Relaxed structures from a DFT study of these cases:
- B on Si's site with added H near the interface of SiO2 on Si(001) (model 3)
- B on Si's site near the interface of SiO2 on Si(001) (model 3)

They can include metastable forms and reference structures, such as a clean host or a free molecule. Learned potentials proposed many of the starting structures, and made any amorphous part.

A periodic cell (BH7O69Si132), relaxed in r2SCAN:
209
Lattice="10.8886 0 0 0 10.8886 0 0.5359 0.1607 30.0152" pbc="T T T"
O 2.805 8.23 0.158
O 8.296 2.744 0.252
Si 4.382 4.089 0.638
Si 1.666 7.13 0.623
Si 3.927 9.349 0.634
Si 1.281 1.285 0.69
Si 9.143 9.098 0.75
Si 7.244 1.586 0.785
Si 7.435 7.404 0.771
Si 9.409 3.799 0.872
Si 2.81 5.424 1.84
Si 5.564 8.241 1.943
Si 2.824 0.071 1.973
Si 8.292 5.55 1.981
Si 0.083 8.224 1.984
Si 5.653 2.775 2.068
Si 8.301 10.865 2.084
Si 10.919 2.616 2.164
Si 4.2 1.418 3.345
Si 1.458 4.114 3.304
Si 4.195 6.797 3.251
Si 1.432 9.613 3.343
Si 6.941 4.203 3.398
Si 9.683 6.826 3.385
Si 6.822 9.61 3.397
Si 9.606 1.295 3.518
Si 2.825 8.193 4.62
Si 2.823 2.786 4.688
Si 8.263 2.781 4.743
Si 0.134 5.465 4.725
Si 5.52 5.517 4.719
Si 8.248 8.218 4.687
Si 5.512 0.079 4.762
Si 0.118 10.888 4.817
Si 1.48 6.866 6.047
Si 4.143 9.561 6.045
Si 1.463 1.433 6.083
Si 6.88 1.451 6.098
Si 9.64 4.126 6.085
Si 4.163 4.155 6.069
Si 6.881 6.887 6.07
Si 9.59 9.552 6.106
Si 2.805 0.048 7.408
Si 8.246 0.077 7.442
Si 5.523 2.813 7.435
Si 2.815 5.522 7.437
Si 8.25 5.508 7.396
Si 5.513 8.247 7.437
Si 10.978 8.2 7.417
Si 10.983 2.777 7.456
Si 4.153 1.434 8.745
Si 9.598 1.437 8.822
Si 1.448 4.157 8.793
Si 6.889 4.183 8.781
Si 4.154 6.894 8.818
Si 9.605 6.854 8.761
Si 1.429 9.594 8.765
Si 6.861 9.63 8.797
Si 5.492 0.132 10.137
Si 10.982 0.061 10.14
Si 2.823 2.786 10.121
Si 10.946 5.502 10.129
Si 8.242 8.232 10.093
Si 8.23 2.836 10.163
Si 5.537 5.535 10.154
Si 2.765 8.265 10.167
Si 1.464 1.44 11.482
Si 6.808 1.528 11.51
Si 4.179 4.144 11.487
Si 9.601 4.187 11.54
Si 1.379 6.865 11.495
Si 6.892 6.919 11.499
Si 9.598 9.575 11.452
Si 4.123 9.68 11.494
Si 8.197 0.089 12.692
Si 11.006 2.798 12.823
Si 2.794 5.5 12.781
Si 5.511 8.328 12.784
Si 2.786 0.133 12.923
Si 8.239 5.574 12.902
Si 10.866 8.177 12.872
Si 5.495 2.889 12.99
Si 9.558 1.402 14.021
Si 4.146 6.915 14.05
Si 1.388 9.539 14.127
Si 6.879 9.714 14.12
Si 1.475 4.159 14.198
Si 6.855 4.35 14.348
Si 4.116 1.513 14.37
Si 9.468 6.943 14.382
Si 8.315 2.816 15.424
Si 2.824 8.247 15.445
Si 10.776 10.793 15.372
Si 10.998 5.524 15.539
Si 5.57 0.137 15.59
Si 5.635 6.034 15.63
Si 2.98 3.096 15.737
Si 7.916 8.316 15.688
O 0.938 0.894 16.163
Si 4.683 9.109 16.588
Si 10.062 3.721 16.704
B 6.229 7.695 16.686
Si 7.236 1.305 16.823
Si 4.135 4.807 16.819
Si 1.717 6.685 16.806
Si 9.228 9.823 16.884
O 2.264 2.68 17.213
Si 0.761 2.063 17.257
O 8.311 0.211 17.413
O 2.878 5.696 17.41
H 4.162 9.45 17.946
O 6.771 2.247 18.111
H 9.612 4.096 18.098
O 4.921 4.207 18.145
O 0.93 7.329 18.082
O 9.871 9.141 18.252
H 8.318 4.36 18.44
O 11.175 1.322 18.611
Si 6.261 7.828 18.667
Si 6.182 3.542 18.834
O 7.48 4.726 18.868
Si 10.539 7.815 18.905
O 9.413 6.615 18.976
O 6.405 9.4 19.26
O 4.941 7.239 19.491
Si 7.921 6.386 19.576
Si 10.929 1.198 20.192
O 4.973 0.684 20.426
O 5.829 3.206 20.35
O 11.058 8.139 20.402
O 9.338 1.09 20.544
Si 5.836 10.192 20.577
O 0.676 2.516 20.837
O 0.744 10.732 20.758
O 3.314 2.643 20.994
Si 4.841 2.155 21.121
Si 4.638 7.533 21.058
O 8.036 6.021 21.15
O 1.765 4.786 21.421
O 3.117 7.122 21.407
O 4.908 9.109 21.363
Si 11.006 9.391 21.419
O 7.105 10.691 21.434
Si 1.911 3.17 21.631
Si 8.639 0.16 21.687
O 9.442 9.648 21.752
O 5.638 6.644 21.967
Si 2.436 5.96 22.3
Si 7.029 5.992 22.434
O 5.361 2.243 22.657
O 0.879 9.057 22.796
O 6.873 4.452 22.89
O 8.765 0.938 23.088
O 3.605 5.214 23.134
O 1.763 2.687 23.159
O 1.404 6.582 23.372
O 7.6 6.903 23.633
Si 6.129 3.248 23.682
H 1.977 3.257 23.904
Si 0.706 7.926 23.94
O 10.046 7.6 24.205
Si 8.142 1.102 24.561
O 7.16 2.382 24.563
O 5.111 3.924 24.739
Si 3.92 5.003 24.692
Si 8.65 7.133 24.838
O 7.328 10.64 24.956
O 2.587 4.33 25.327
O 1.363 8.436 25.309
O 4.27 6.423 25.362
O 9.376 1.393 25.559
O 8.804 5.702 25.587
O 5.57 8.721 25.753
H 2.824 10.455 25.776
O 8.121 8.283 25.861
Si 7.001 9.454 26.012
O 0.777 2.673 26.214
Si 4.653 7.569 26.445
Si 2.174 9.305 26.413
Si 2.043 3.57 26.649
Si 10.194 2.177 26.701
O 3.315 8.29 27.007
O 9.381 3.528 27.095
Si 9.036 5.115 27.076
O 3.217 2.632 27.229
O 5.401 4.145 27.442
O 1.155 9.859 27.549
O 6.971 10.148 27.479
O 5.485 6.814 27.617
O 5.423 1.435 27.721
O 1.702 4.71 27.729
O 10.265 5.984 27.699
O 10.417 1.107 27.898
O 7.691 5.344 27.93
Si 4.63 2.818 27.986
Si 6.103 5.422 28.172
Si 6.171 0.224 28.506
Si 0.627 5.519 28.618
Si 11.09 10.678 28.577
O 9.959 9.68 29.178
O 1.399 6.759 29.298
O 5.085 10.211 29.299
H 7.683 7.345 29.351
O 7.218 0.933 29.5
O 4.404 3.112 29.567
H 2.3 2.382 29.682
O 10.912 4.49 29.69
O 5.806 5.324 29.764
O 1.027 0.26 29.881

A periodic cell (BH7O69Si132), relaxed in r2SCAN:
209
Lattice="10.8886 0 0 0 10.8886 0 0.5359 0.1607 30.0152" pbc="T T T"
O 8.297 2.746 0.245
O 2.806 8.231 0.15
Si 4.387 4.09 0.628
Si 1.664 7.131 0.611
Si 3.928 9.349 0.624
Si 1.284 1.288 0.678
Si 9.148 9.104 0.745
Si 7.246 1.587 0.776
Si 7.44 7.407 0.767
Si 9.41 3.801 0.861
Si 2.812 5.426 1.83
Si 5.566 8.245 1.937
Si 2.826 0.074 1.964
Si 8.297 5.553 1.976
Si 0.087 8.228 1.978
Si 5.658 2.78 2.062
Si 8.304 10.869 2.08
Si 10.92 2.617 2.155
Si 4.197 6.8 3.244
Si 4.203 1.423 3.337
Si 1.46 4.117 3.296
Si 1.436 9.617 3.338
Si 6.945 4.208 3.393
Si 9.687 6.831 3.381
Si 6.825 9.614 3.392
Si 9.608 1.301 3.514
Si 2.83 8.198 4.616
Si 2.827 2.793 4.683
Si 8.267 2.787 4.741
Si 0.14 5.471 4.721
Si 5.524 5.523 4.714
Si 8.253 8.224 4.683
Si 5.516 0.086 4.757
Si 0.122 10.895 4.812
Si 1.485 6.873 6.045
Si 4.148 9.568 6.042
Si 1.467 1.441 6.08
Si 6.885 1.457 6.096
Si 9.645 4.133 6.082
Si 4.168 4.162 6.066
Si 6.885 6.894 6.066
Si 9.595 9.559 6.103
Si 2.811 0.057 7.405
Si 8.252 0.085 7.441
Si 5.528 2.821 7.433
Si 2.824 5.532 7.437
Si 8.256 5.517 7.393
Si 10.984 8.208 7.415
Si 5.52 8.256 7.435
Si 10.989 2.785 7.454
Si 4.159 1.44 8.745
Si 9.604 1.446 8.823
Si 1.455 4.167 8.791
Si 6.895 4.192 8.779
Si 4.164 6.905 8.821
Si 9.608 6.864 8.761
Si 1.435 9.604 8.763
Si 6.868 9.639 8.798
Si 5.499 0.141 10.14
Si 10.989 0.069 10.142
Si 2.83 2.796 10.12
Si 10.953 5.514 10.126
Si 8.249 8.244 10.097
Si 8.235 2.847 10.163
Si 5.551 5.548 10.157
Si 2.774 8.28 10.168
Si 1.472 1.45 11.483
Si 6.815 1.538 11.513
Si 4.19 4.154 11.483
Si 9.61 4.198 11.536
Si 1.385 6.882 11.491
Si 6.905 6.931 11.512
Si 9.603 9.587 11.458
Si 4.132 9.693 11.504
Si 8.204 0.102 12.7
Si 10.999 2.798 12.819
Si 2.799 5.511 12.767
Si 5.52 8.341 12.8
Si 2.799 0.156 12.933
Si 8.265 5.588 12.911
Si 10.877 8.192 12.878
Si 5.505 2.905 12.992
Si 9.554 1.417 14.036
Si 4.147 6.911 14.052
Si 1.389 9.566 14.131
Si 6.888 9.731 14.133
Si 1.471 4.174 14.171
Si 6.885 4.349 14.345
Si 4.132 1.538 14.387
Si 9.496 6.958 14.404
Si 2.851 8.285 15.433
Si 10.786 10.822 15.389
Si 8.336 2.834 15.455
Si 5.594 0.168 15.61
Si 11.004 5.481 15.555
Si 5.678 6.051 15.606
Si 2.933 3.12 15.729
Si 7.93 8.332 15.7
O 0.946 0.946 16.156
Si 4.71 9.13 16.592
B 6.233 7.703 16.68
Si 10.026 3.751 16.801
Si 4.247 4.738 16.767
Si 1.668 6.765 16.764
Si 7.251 1.341 16.873
Si 9.24 9.841 16.903
O 2.234 2.751 17.216
Si 0.736 2.095 17.275
O 8.322 0.223 17.43
O 3.001 5.819 17.533
H 4.157 9.454 17.94
O 6.778 2.259 18.144
O 4.911 4.132 18.116
H 9.531 4.175 18.126
O 0.933 7.331 18.093
H 3.418 6.297 18.293
O 9.894 9.146 18.255
O 11.201 1.303 18.617
Si 6.291 7.768 18.675
Si 6.247 3.602 18.869
O 7.355 4.789 18.941
O 9.383 6.612 18.926
Si 10.5 7.79 18.913
O 6.383 9.352 19.256
O 4.856 7.204 19.406
Si 7.893 6.244 19.523
Si 10.911 1.155 20.191
O 5.768 3.18 20.34
O 4.958 0.635 20.433
O 11.046 8.096 20.403
O 9.317 1.023 20.514
Si 5.818 10.145 20.572
O 0.731 10.687 20.749
O 0.635 2.464 20.875
O 3.275 2.564 21.01
Si 4.614 7.476 21.007
Si 4.821 2.118 21.111
O 8.085 6.067 21.141
O 4.878 9.047 21.33
O 1.756 4.729 21.414
O 3.093 7.052 21.351
Si 10.994 9.351 21.419
O 7.088 10.625 21.44
Si 1.885 3.112 21.649
Si 8.622 11 21.674
O 9.433 9.606 21.76
O 5.636 6.58 21.872
Si 2.418 5.914 22.285
Si 7.045 5.972 22.378
O 5.348 2.22 22.65
O 6.886 4.428 22.834
O 0.875 9.021 22.793
O 8.758 0.91 23.063
O 3.602 5.199 23.121
O 1.734 2.664 23.187
O 1.39 6.546 23.353
Si 6.138 3.24 23.642
O 7.543 6.879 23.622
H 1.992 3.235 23.917
Si 0.679 7.882 23.926
O 10.015 7.558 24.162
Si 8.146 1.097 24.537
O 7.172 2.382 24.532
O 5.14 3.933 24.713
Si 3.938 4.996 24.677
Si 8.615 7.112 24.805
O 7.328 10.644 24.954
O 2.614 4.316 25.327
O 4.276 6.423 25.339
O 1.318 8.376 25.313
O 9.387 1.393 25.529
O 8.781 5.69 25.572
O 5.56 8.73 25.748
H 2.779 10.411 25.712
O 8.109 8.273 25.831
Si 6.999 9.451 25.999
O 0.781 2.679 26.209
Si 4.648 7.567 26.427
Si 2.146 9.271 26.384
Si 2.052 3.567 26.646
Si 10.194 2.175 26.679
O 3.301 8.277 26.984
O 9.374 3.521 27.08
Si 9.028 5.107 27.058
O 3.214 2.622 27.238
O 5.396 4.143 27.432
O 1.147 9.847 27.531
O 6.978 10.138 27.473
O 5.48 6.812 27.601
O 5.432 1.432 27.713
O 1.709 4.713 27.721
O 10.263 5.974 27.678
O 10.414 1.101 27.875
O 7.689 5.34 27.924
Si 4.635 2.812 27.98
Si 6.1 5.421 28.157
Si 6.178 0.218 28.495
Si 0.625 5.519 28.602
Si 11.092 10.677 28.557
O 9.964 9.686 29.175
O 1.391 6.761 29.289
H 7.688 7.346 29.346
O 5.089 10.209 29.291
O 7.222 0.928 29.496
O 4.418 3.104 29.564
H 2.31 2.398 29.687
O 10.912 4.492 29.678
O 5.802 5.328 29.751
O 1.04 0.269 29.852

A periodic cell (BH7O69Si132), relaxed in HSE06:
209
Lattice="10.8886 0 0 0 10.8886 0 0.5359 0.1607 30.0152" pbc="T T T"
O 2.817 8.189 0.182
O 8.304 2.711 0.283
Si 4.392 4.083 0.636
Si 1.673 7.092 0.636
Si 1.282 1.267 0.709
Si 3.935 9.312 0.65
Si 7.245 1.556 0.797
Si 7.452 7.379 0.804
Si 9.154 9.085 0.766
Si 9.416 3.77 0.884
Si 2.829 5.404 1.865
Si 2.817 0.028 1.983
Si 8.305 5.519 2.004
Si 0.092 8.194 1.992
Si 5.574 8.212 1.967
Si 5.653 2.751 2.068
Si 8.302 10.838 2.105
Si 0.04 2.596 2.186
Si 4.204 1.385 3.344
Si 1.476 4.086 3.323
Si 4.211 6.769 3.277
Si 6.949 4.167 3.408
Si 9.699 6.794 3.398
Si 1.44 9.572 3.36
Si 6.832 9.577 3.419
Si 9.616 1.266 3.533
Si 2.837 8.162 4.64
Si 2.838 2.749 4.7
Si 0.151 5.436 4.74
Si 5.538 5.481 4.735
Si 8.264 8.18 4.699
Si 5.517 0.051 4.771
Si 8.271 2.748 4.756
Si 0.129 10.854 4.827
Si 1.479 1.395 6.093
Si 6.892 1.415 6.109
Si 4.183 4.114 6.081
Si 9.655 4.091 6.094
Si 1.497 6.831 6.064
Si 6.905 6.844 6.084
Si 4.151 9.534 6.061
Si 9.606 9.513 6.116
Si 2.836 5.483 7.444
Si 8.273 5.465 7.418
Si 5.532 8.21 7.433
Si 10.995 8.164 7.431
Si 2.816 10.907 7.433
Si 8.26 10.925 7.446
Si 11 2.738 7.459
Si 5.54 2.775 7.451
Si 4.169 1.404 8.769
Si 9.619 1.392 8.821
Si 1.471 4.114 8.793
Si 6.913 4.131 8.803
Si 9.632 6.813 8.779
Si 4.183 6.856 8.815
Si 1.439 9.557 8.787
Si 6.875 9.587 8.796
Si 5.512 0.084 10.142
Si 2.839 2.763 10.144
Si 10.987 5.458 10.137
Si 8.252 8.192 10.092
Si 8.257 2.77 10.176
Si 5.561 5.499 10.157
Si 2.799 8.224 10.163
Si 10.984 10.912 10.162
Si 1.483 1.398 11.491
Si 6.834 1.451 11.528
Si 4.203 4.133 11.505
Si 9.641 4.128 11.527
Si 1.441 6.82 11.495
Si 6.922 6.869 11.505
Si 9.58 9.534 11.466
Si 4.144 9.637 11.502
Si 11.028 2.752 12.836
Si 2.848 5.492 12.843
Si 10.898 8.132 12.815
Si 5.538 8.278 12.789
Si 8.181 10.896 12.774
Si 2.81 0.092 12.927
Si 8.282 5.509 12.878
Si 5.525 2.842 12.96
Si 9.563 1.362 14.036
Si 4.197 6.949 14.137
Si 1.369 9.498 14.089
Si 1.511 4.119 14.2
Si 6.82 9.618 14.22
Si 4.156 1.489 14.347
Si 6.914 4.258 14.305
Si 9.575 6.854 14.314
Si 10.804 10.773 15.369
Si 8.342 2.756 15.456
Si 2.763 8.242 15.461
Si 11.04 5.452 15.554
Si 5.726 5.904 15.614
Si 8.105 8.21 15.647
Si 5.537 0.116 15.65
Si 3.021 3.066 15.722
O 0.986 0.879 16.112
B 6.561 7.435 16.642
Si 10.066 3.69 16.742
Si 4.197 4.736 16.85
Si 1.742 6.63 16.83
Si 4.02 9.638 16.822
Si 7.248 1.266 16.881
Si 9.293 9.779 16.893
Si 0.79 2.045 17.214
O 2.299 2.651 17.183
O 8.315 0.12 17.389
O 2.953 5.674 17.381
H 3.157 10.486 17.692
O 4.987 4.112 18.129
H 9.598 4.075 18.087
O 1.017 7.299 18.119
Si 5.503 8.405 18.121
O 6.802 2.188 18.155
O 9.903 9.033 18.224
O 11.215 1.279 18.559
Si 6.3 3.551 18.872
O 7.47 4.69 18.942
Si 10.597 7.745 18.934
O 9.574 6.479 19.01
O 6.12 9.682 19.008
H 7.244 7.162 19.266
O 4.862 7.416 19.282
Si 8.121 6.039 19.595
Si 10.965 1.26 20.146
O 5.851 3.157 20.361
O 11.099 8.189 20.404
O 4.807 0.712 20.52
O 9.383 1.194 20.514
Si 5.77 10.297 20.477
O 0.713 2.614 20.706
O 0.758 10.803 20.755
Si 4.741 7.552 20.898
O 3.311 2.785 21.022
Si 4.802 2.213 21.148
O 8.242 5.877 21.203
O 7.126 10.795 21.167
O 3.241 7.147 21.346
O 5.054 9.093 21.301
O 1.764 4.9 21.393
Si 10.995 9.463 21.391
Si 8.624 0.235 21.583
Si 1.878 3.283 21.584
O 5.786 6.584 21.664
O 9.421 9.723 21.657
Si 2.493 6.049 22.258
Si 7.103 5.953 22.354
O 5.309 2.273 22.689
O 0.815 9.157 22.8
O 6.845 4.458 22.892
O 8.649 0.946 23.023
O 1.61 2.791 23.093
O 3.621 5.274 23.124
O 1.478 6.714 23.315
O 7.584 6.899 23.576
Si 6.1 3.272 23.691
H 1.902 3.3 23.853
Si 0.693 7.991 23.909
O 10.047 7.586 24.157
Si 8.101 1.116 24.521
O 7.129 2.401 24.569
O 5.093 3.96 24.749
Si 3.897 5.025 24.682
Si 8.638 7.144 24.779
O 7.291 10.665 24.954
O 2.567 4.324 25.301
O 1.319 8.494 25.297
O 4.224 6.434 25.377
O 9.369 1.405 25.482
O 8.805 5.735 25.568
O 8.107 8.306 25.788
O 5.554 8.716 25.768
H 2.808 10.484 25.789
Si 6.982 9.463 25.993
O 0.774 2.649 26.199
Si 2.149 9.328 26.408
Si 4.624 7.573 26.452
Si 10.173 2.169 26.647
Si 2.032 3.56 26.624
O 9.371 3.531 27.038
Si 9.025 5.119 27.044
O 3.286 8.307 26.995
O 3.21 2.641 27.223
O 5.408 4.12 27.451
O 6.957 10.144 27.469
O 5.445 6.796 27.621
O 1.137 9.869 27.557
O 1.672 4.691 27.705
O 10.248 5.962 27.714
O 10.363 1.086 27.841
O 5.392 1.414 27.763
O 7.676 5.35 27.892
Si 4.617 2.811 27.993
Si 6.093 5.412 28.161
Si 6.167 0.203 28.518
Si 0.614 5.487 28.62
Si 11.059 10.692 28.562
O 9.955 9.685 29.2
O 1.404 6.703 29.323
O 5.107 10.174 29.328
H 7.702 7.304 29.387
O 7.217 0.91 29.512
O 4.386 3.125 29.569
H 2.357 2.375 29.747
O 10.908 4.456 29.694
O 5.816 5.31 29.758
O 0.989 0.312 29.855

A periodic cell (BH7O69Si132, charge -1, net moment 1 μB), relaxed in HSE06:
209
Lattice="10.8886 0 0 0 10.8886 0 0.5359 0.1607 30.0152" pbc="T T T"
O 2.817 8.193 0.178
O 8.302 2.715 0.279
Si 4.393 4.08 0.637
Si 1.675 7.094 0.637
Si 1.283 1.268 0.709
Si 3.936 9.314 0.651
Si 7.245 1.558 0.796
Si 7.452 7.38 0.804
Si 9.157 9.085 0.766
Si 9.413 3.772 0.89
Si 2.829 5.404 1.862
Si 2.817 0.03 1.983
Si 8.302 5.521 2.007
Si 0.093 8.194 1.993
Si 5.574 8.214 1.967
Si 5.653 2.751 2.07
Si 8.303 10.84 2.102
Si 0.038 2.595 2.185
Si 4.203 1.387 3.347
Si 1.474 4.088 3.321
Si 4.209 6.77 3.276
Si 6.946 4.169 3.41
Si 9.698 6.797 3.4
Si 1.439 9.575 3.361
Si 6.832 9.582 3.417
Si 9.614 1.268 3.533
Si 2.836 8.164 4.641
Si 2.836 2.753 4.7
Si 0.15 5.439 4.74
Si 5.534 5.483 4.735
Si 8.262 8.187 4.698
Si 5.517 0.054 4.772
Si 8.27 2.75 4.757
Si 0.126 10.857 4.828
Si 1.475 1.4 6.092
Si 6.89 1.418 6.112
Si 4.178 4.119 6.083
Si 9.653 4.096 6.094
Si 1.495 6.834 6.066
Si 6.899 6.852 6.08
Si 4.15 9.537 6.061
Si 9.603 9.518 6.119
Si 2.834 5.487 7.449
Si 8.267 5.474 7.409
Si 5.529 8.215 7.436
Si 10.993 8.168 7.432
Si 2.813 10.911 7.429
Si 8.258 0.041 7.451
Si 10.997 2.743 7.46
Si 5.537 2.779 7.451
Si 4.165 1.406 8.767
Si 9.616 1.4 8.825
Si 1.466 4.119 8.798
Si 6.909 4.144 8.795
Si 9.623 6.819 8.775
Si 4.181 6.861 8.82
Si 1.439 9.562 8.785
Si 6.872 9.591 8.801
Si 5.506 0.09 10.144
Si 2.838 2.765 10.144
Si 10.973 5.465 10.134
Si 8.249 8.194 10.098
Si 8.252 2.789 10.17
Si 5.561 5.505 10.162
Si 2.797 8.232 10.165
Si 10.984 10.916 10.161
Si 1.482 1.401 11.493
Si 6.826 1.478 11.513
Si 4.196 4.138 11.505
Si 9.63 4.141 11.535
Si 1.423 6.831 11.485
Si 6.917 6.876 11.518
Si 9.577 9.546 11.465
Si 4.147 9.638 11.511
Si 8.162 10.915 12.745
Si 11.024 2.756 12.831
Si 2.836 5.509 12.823
Si 10.89 8.14 12.819
Si 5.536 8.284 12.807
Si 2.81 0.094 12.932
Si 8.276 5.518 12.901
Si 5.522 2.853 12.966
Si 9.556 1.358 14.016
Si 4.207 6.916 14.136
Si 1.377 9.492 14.097
Si 1.515 4.123 14.185
Si 6.86 9.619 14.214
Si 6.895 4.27 14.33
Si 9.566 6.88 14.336
Si 4.168 1.481 14.356
Si 8.338 2.752 15.439
Si 10.791 10.766 15.358
Si 11.042 5.454 15.538
Si 2.786 8.235 15.458
Si 5.734 5.941 15.637
Si 5.545 0.09 15.653
Si 3.027 3.072 15.711
Si 8.062 8.208 15.66
O 0.958 0.892 16.097
Si 10.056 3.699 16.725
B 6.58 7.41 16.686
Si 4.21 4.743 16.834
Si 1.748 6.625 16.817
Si 7.251 1.263 16.874
Si 4.025 9.625 16.852
Si 9.277 9.765 16.875
Si 0.779 2.057 17.198
O 2.29 2.656 17.165
O 8.327 0.128 17.39
O 2.95 5.664 17.376
H 3.114 10.515 17.631
O 6.819 2.201 18.148
O 4.976 4.101 18.13
H 9.577 4.092 18.064
O 1.007 7.279 18.112
Si 5.526 8.377 18.106
O 9.909 9.037 18.217
O 0.336 1.295 18.557
Si 6.297 3.557 18.865
Si 10.59 7.741 18.918
O 7.453 4.705 18.97
O 9.563 6.481 19.029
O 6.145 9.659 19.021
O 4.863 7.411 19.296
H 7.25 7.201 19.412
Si 8.111 6.05 19.622
Si 10.968 1.262 20.136
O 5.849 3.144 20.356
O 11.103 8.187 20.392
O 4.807 0.693 20.519
O 9.386 1.194 20.512
Si 5.781 10.28 20.472
O 0.709 2.61 20.721
O 0.758 10.804 20.752
Si 4.758 7.547 20.901
O 3.311 2.767 21.028
Si 4.806 2.195 21.135
O 8.263 5.83 21.233
O 7.123 10.806 21.181
O 5.077 9.084 21.323
O 1.776 4.895 21.395
O 3.256 7.151 21.368
Si 10.995 9.458 21.373
Si 8.627 0.233 21.575
Si 1.883 3.277 21.584
O 5.791 6.569 21.682
O 9.423 9.72 21.652
Si 2.503 6.045 22.257
Si 7.111 5.935 22.36
O 5.309 2.256 22.683
O 0.813 9.149 22.788
O 6.838 4.449 22.923
O 8.664 0.94 23.023
O 1.62 2.797 23.101
O 3.623 5.262 23.13
O 1.483 6.705 23.319
O 7.586 6.887 23.587
Si 6.09 3.25 23.691
H 1.894 3.328 23.852
Si 0.697 7.987 23.897
O 10.054 7.582 24.165
Si 8.107 1.107 24.514
O 7.12 2.378 24.573
Si 3.901 5.011 24.683
O 5.076 3.923 24.757
Si 8.644 7.134 24.78
O 7.308 10.649 24.954
O 2.561 4.336 25.312
O 1.326 8.498 25.285
O 4.248 6.416 25.38
O 9.371 1.404 25.482
O 8.816 5.725 25.57
O 8.113 8.291 25.8
O 5.561 8.71 25.77
H 2.821 10.479 25.794
Si 6.992 9.452 25.994
O 0.777 2.646 26.205
Si 4.633 7.563 26.45
Si 2.156 9.321 26.401
Si 10.176 2.164 26.648
Si 2.034 3.559 26.629
O 9.376 3.525 27.045
Si 9.032 5.114 27.046
O 3.289 8.293 26.986
O 3.217 2.639 27.219
O 5.417 4.119 27.45
O 6.962 10.14 27.469
O 5.453 6.795 27.626
O 1.144 9.862 27.552
O 1.677 4.681 27.72
O 10.255 5.958 27.714
O 10.367 1.077 27.837
O 5.397 1.412 27.758
O 7.683 5.347 27.894
Si 4.623 2.809 27.99
Si 6.1 5.41 28.163
Si 6.171 0.201 28.515
Si 0.618 5.485 28.625
Si 11.066 10.685 28.559
O 9.963 9.679 29.197
O 1.408 6.706 29.32
O 5.109 10.176 29.325
H 7.703 7.307 29.387
O 7.22 0.912 29.507
O 4.389 3.123 29.565
H 2.355 2.376 29.744
O 10.906 4.461 29.701
O 0.998 0.31 29.848
O 5.822 5.305 29.759
